{"compound": "interstitial O impurity at the (1 -4 0)/(-10 -2 7) asymmetric Σ51 boundary, 48.9°, in bcc Mo", "system": "site no. 23 of 121 in order of increasing energy from a machine-learning potential, 0.81 solutes per nm²", "method": "DFT (r2SCAN)", "remark": "not checked against measurements", "energy of segregation from the most favorable bulk Mo site (negative for exothermic segregation) [eV]": -2.20}